Calculated properties

triclinic Rb6PdGe2S8 (P-1, no. 2)
functional: rev-vdW-DF2
formation energy: -1.00 eV atom⁻¹

tetragonal Ti4TaN4 (I4/m, no. 87)
functional: r²SCAN
atomic volume: 10.6 A^3/atom